Simulation summary

At the r²SCAN on HSE06 geometries level, Na on Mg's site next to a vacancy of O in MgO (Fm-3m) (charge 0, spin 1/2, about C4v symmetry, nucleus: O with 6 Mg at 2.09 to 2.13 Å, 2.09 Å from the atom with the most spin, mean of 4 alike) (remark: the sign means little, as η is near 1) shows a CQ(¹⁷O) of -0.51 MHz.
According to r2SCAN, In2O3 (cubic, Ia-3) with 4.17% I occupancy of the O sublattice (1.9×10²¹ cm⁻³) (periodic array of neutral dopants, at the undoped r2SCAN lattice, no spin-orbit coupling) (remark: not checked against measurements) has a doping-induced valence band edge shift (aligned at the host cores) of -0.087 eV, a fraction of spectral weight preserved at the valence band edge of 83 %, a VBM weight on I of 1.8 %, a doping-induced conduction band edge shift (aligned at the host cores) of 0.042 eV, a spectral weight retained by the conduction band edge of 90 % and a CBM weight on I of 2.6 %.
According to HISS, interstitial oxygen in amorphous gallium zinc oxide (Ga:Zn = 5:1) (remark: a learned potential made the glass; not checked against measurements, and a related check on crystals missed) has a std. dev. of the charge-state transition level ε(0/-2) over sites of 0.21 eV and a std. dev. among sites of the 0/-2 transition energy level w.r.t. the VBM of 0.22 eV.
At the DD-PBE0 on HSE06 geometries level, the Y–Ga complex (Y_Al–Ga_Al) in corundum (Al2O3) (charge +1, spin 1/2, about C1 symmetry, nucleus: Y with 8 O at 2.07 to 3.07 Å, part of the defect, 4.24 Å from the atom with the most spin) shows a local spin population from Voronoi analysis of 0.004 electrons.
According to r2SCAN, a self-supporting film (orientation (100), thickness 1.06 nm) of titanium nitride (TiN) (Fm-3m, cubic) (5 atomic layers, with 5.6 O atoms/nm² adsorbed in an ordered layer on the top face, 300 K, current along [011]) (remark: not checked against measurements; partly reconstructed from the ideal cut) has a conductance per unit width in the ballistic limit (Fermi energy shifted by -0.2 eV) of 11.9 G₀/nm, a conductance per unit width in the ballistic limit (Fermi energy shifted by -0.1 eV) of 12.3 G₀/nm, a conductance per unit width in the ballistic limit (Fermi energy shifted by +0.1 eV) of 14.2 G₀/nm and a conductance per unit width in the ballistic limit (Fermi energy shifted by +0.2 eV) of 15.6 G₀/nm.
According to HSE06 on r²SCAN geometries, an O atom (bonded to 3 Ga; 2.57 Å from the defect) at an O vacancy holding two H (charge 0; as two H on metals; the missing O was bonded to 3 Ga; nearest metals Ga at 1.8 Å, Ga at 1.9 Å, Ga at 2.0 Å, Ga at 2.8 Å and Ga at 3.2 Å) in amorphous Ga2O3 (remark: such values missed their lab check; a learned potential made the glass) has a ¹⁷O NMR quadrupolar coupling parameter C_Q of 3.39 MHz.
According to HISS, Si on C's site near the interface of SiO2 on 4H-SiC(1-100) (1.9 Å into the 4H-SiC from interface 1, at a site bonded to 4 Si, Fermi level at the VBM of 4H-SiC, against Si and graphite) (remark: one site in one model; not checked against measurements) has a defect formation energy in charge state +2 of 4.10 eV, a defect formation energy in charge state +1 of 3.70 eV and a defect formation energy in charge state 0 of 4.12 eV.
According to LC-ωPBE-D3(BJ)/SMD//B3LYP-D4, HF(aq) cleavage of Si-O in Si(C6H5)(OH)2-OSiH3, a model cluster for a low-k film or a monolayer of silane (3 further explicit waters, etchant at 1 mol/L, associative path) (remark: this method missed its lab check) has a G_rel of the reactant complex (RC) at 25 °C, with the infinitely separated reactants set to zero of 9.5 kJ/mol, a G_rel of the 1st TS (forming Si–F bond, 25 °C, zero at separated reactants) of 53.9 kJ/mol, a relative free energy ΔG of the adduct IM1 at 25 °C (separated reactants taken as zero) of 45.6 kJ/mol, a second-intermediate free energy referenced to the free reactants (adduct, 25 °C) of 39.8 kJ/mol, a Gibbs energy ΔG of the Si–O bond-breaking transition state TS3 at 25 °C referenced to infinitely separated reactants of 45.4 kJ/mol and a ΔGPC relative to isolated reactants (T = 25 °C) of 11.9 kJ/mol.
At the ωB97M-V/SMD//B3LYP-D4 level, the first transition state in the aqueous oxidation of the Si-H bond of Si(GeH3)3-H (a cluster model of SiGe) by H2O2 with F⁻ (3 further explicit waters, etchant at 1 mol/L, its parts already together, multistep oxidation; at this point: Si-F forms) shows a Wiberg bond index of the Si–H bond to the leaving group of 0.93, an intrinsic atomic orbital partial charge on the central silicon atom of 0.34 e, an IAO charge q(H) of the leaving atom of -0.13 e and a forming-bond Si–F Wiberg index of 0.17.
According to RPBE//rev-vdW-DF2, splitting of CHCHCCO* into co-products CHCHC* and CO* on the (100) face of rhodium has an Ea from the adsorbed reactant of 0.54 eV.
According to r²SCAN ΔSCF on r²SCAN+rVV10 geometries, a surface O atom (bonded to Si, and to Si of the adsorbate; 0.1 Å above the adsorbate-free surface's top heavy atom) beside the adsorbed product of the step O-SiHCl2* + NH3 → O-SiHCl(NH2)* + HCl (earlier: SiHCl3 binds at O-H and loses Cl as HCl) on hydroxylated α-cristobalite SiO2(101) (single silanols, 4.9 OH/nm²) (coverage 0.61 per nm²) (remark: its lab check passed, but had no case like this; the product may have lower forms) has a binding energy Eb of the oxygen 1s level with respect to the vacuum level of the surface without adsorbates (calibrated to one measured line) of 538.25 eV, a binding energy offset of the oxygen 1s photoemission peak from the substrate's own peak of 0.28 eV, an O 1s initial-state shift vs. the substrate line of 0.20 eV and a core-hole screening contribution to the O 1s BE shift relative to the substrate signal of 0.08 eV.
At the harmonic transition-state theory on RPBE//rev-vdW-DF2 level, HCHO* dissociating into HCO* and H* on Mo (110) precovered with 1.1 methylbenzene per square nanometre (1.75 nm² cell) (remark: any barrier to entering the layer is left out) shows a log10 of the reactive sticking probability at 300 °C, assuming no blocking by the layer of 0.0.
According to DD-PBE0 on HSE06 geometries, a substitutional Os impurity at the Ge site in rutile GeO2 (charge 0, spin 1, about D2h symmetry) has a spin population summed over all Ge atoms of 0.01 electrons, a spin population summed over all O atoms of 0.54 electrons and a spin population summed over all Os atoms of 1.45 electrons.
At the HSE06 + one-dimensional multiphonon theory level, a substitutional N impurity at the O site in rutile O2Sn (P4_2/mnm, tetragonal) (net spin 2 μB at charge +1 and 1 μB at charge 0) (remark: one charge is never the lowest (negative U); other routes probably dominate; such values missed their lab check badly, and real capture can be far faster) shows a σp(T = 300 K) for direct multiphonon capture of a hole at a defect of charge 0 of 2.4e-19 cm², a σp(T = 150 K) for direct multiphonon capture of a hole at a defect of charge 0 of 5.6e-20 cm², a σp(T = 450 K) for direct multiphonon capture of a hole at a defect of charge 0 of 5e-19 cm², a Cp (300 K, direct multiphonon capture, defect charge q = 0 before capture) of 2.3e-12 cm³/s and an activation energy of the hole capture cross section near 300 K for charge state 0 of 0.05 eV.
At the RPBE level, silicon diffusion along the CSL heterointerface of Ru(0001) and N-terminated TiN(111) (matched at 16:13 surface cells, rotated by 13.9°, TiN strained by 0.3% and 0.3%) (remark: the same calculation in r2SCAN missed its lab check; an idealized interface) shows a solute segregation energy from the preferred site in bulk ruthenium (negative for binding) of -0.54 eV.
According to r2SCAN, a (101) slab of ZrAl3 intermetallic (I4/mmm, tetragonal) (D023 structure, 15.6 Å slab, relaxed in the 1×1 cell, cut between atomic planes 0.49 Å apart, with Al outermost on both sides, on one of the slab's two faces, for the Al atom 0.47 Å below the outermost atom) has an outward displacement from the ideal bulk position of -0.11 angstrom, a lateral displacement relative to the bulk-terminated position of 0.16 angstrom, a partial charge from Bader analysis of -0.21 e and a nearest-neighbor Al-Al distance of 2.567 angstrom.